Calculated properties

An ordered alloy with C substituting for 1 of 16 Si atoms in Si (elemental silicon) (Fd3̄m, #227) (neutral Si₁₅C supercell, space group F4̄3m, uniaxial tension along [111], all other stress components relaxed) was studied in r2SCAN meta-GGA, where its separation of the silicon–carbon neighbours most extended by the load at 10% applied tensile strain equals 2.595 angstrom.
SiC (carborundum) (P6₃mc, #186) (4H structure, uniaxial strain ⊥ (112̄0), zero transverse strain) was studied in r2SCAN meta-GGA, where its separation of the silicon–carbon neighbours most extended by the load at 33% applied tensile strain equals 2.327 angstrom.